Calculated properties

Task: estimate the r2SCAN result for a P–P defect pair (PSi–PSi) in β-trisilicon tetranitride (most favourable atomic arrangement for each defect charge) (remark: the pair may not be bound; not checked against measurements).
Answer: relaxation volume for q = +2, EF at the VBM -5.6 Å³, relaxation volume at charge +2, Fermi level at the bottom of the conduction band -1.0 Å³, biaxial strain coefficient of the formation energy ((001) plane, tensile strain positive) in charge state +2, Fermi energy at the valence-band maximum 109 meV/%, strain sensitivity of the defect formation energy under [100] uniaxial tensile stress, signed minimum over orientations (q = +2, Fermi level at VBM) 22 meV/% and strain coefficient of the formation energy (tension positive) for uniaxial loading along [100] with free lateral relaxation, most positive over orientations, charge +2, Fermi level at EV 40 meV/%